Calculations on Na3GaF6 [R-3] with r²SCAN yield a shortest Ga–F bond length of 1.89 angstrom and a shortest Na–F bond length of 2.25 angstrom.
With r²SCAN, we obtain for BiCa2O6Rb3 [No. 12] a number of electrons in occupied 2p states per O atom of 5.2 and an O 2p-band center vs. VBM (occupied states) of -0.99 eV.
With r²SCAN, we obtain for CPuRu2Si [No. 63] a Fermi-level density of states of 0.80 per eV per atom.
With r²SCAN, we obtain for Au2MgPd8 [No. 12] a ⟨q_Bader⟩(Mg) of 1.62 e, a ⟨q_Bader⟩(Pd) of -0.17 e and a ⟨q_Bader⟩(Au) of -0.14 e.
With r2SCAN+rVV10, we obtain for Ba3Ni [No. 63] a V/N of 43 Å^3/atom.
Calculations on BiSnY2 [No. 63] with r2SCAN+rVV10 yield a ⟨q_Bader⟩(Y) of 1.61 e, a ⟨q_Bader⟩(Sn) of -1.49 e and a ⟨q_Bader⟩(Bi) of -1.73 e.
Calculations on AlSe [No. 12] with r2SCAN+rVV10 yield an effective electron mass in the b direction of 0.80 m0, an electron mass 24° off the [101] direction of 0.81 m0 and an electron mass 6° off the [10−1] direction of 1.6 m0.
Calculations on Pd4Au5Zn [P4/mmm] with r²SCAN yield an average QTAIM atomic volume of Pd of 15.2 Å^3, an average QTAIM atomic volume of Au of 17.8 Å^3 and an average QTAIM atomic volume of Zn of 10.8 Å^3.